First-principles data

With LAK on r²SCAN geometries, we obtain for an O atom (neighbours Zn at 1.91 Å (which has 4 O), In at 2.07 Å (4 O), In at 2.20 Å (5 O); 2.87 Å from the defect) at an O vacancy (charge 0; the missing O was bonded to 3 In; nearest metals In at 1.8 Å, In at 1.9 Å, In at 2.3 Å, Ga at 3.2 Å and Zn at 3.6 Å) in amorphous InGaZnO4 of low density (4.75 g/cm³) (remark: such values missed their lab check; a learned potential made the glass) a quadrupole coupling C_Q of ¹⁷O of 4.29 MHz and a field-gradient asymmetry η of 0.69.